DFT results

crystal & symmetry & case & functional & result \\
\hline
VRu$_{2}$B & Cmce, orthorhombic & - & DFT (r2SCAN) & mass per unit volume 9.57 g/cm^3; formation energy ΔE$_{cp}$ relative to the most competing phases 10 meV per atom; cohesive energy E$_{c}$ 6.31 eV/atom; density of states at the Fermi level 0.30 per eV per atom \\
SrAg$_{2}$SnO$_{4}$ & Pc, monoclinic & - & DFT (r2SCAN) & E$_{f}$ -1.54 eV/atom \\
L21 ScCo$_{2}$Ga & - & no spin & DFT (r2SCAN) & mean atomic volume 12.9 Å³/atom \\
Y3AlN4 & Cmc21 & - & DFT (r2SCAN) & E$_{f}$ -1.76 eV/atom \\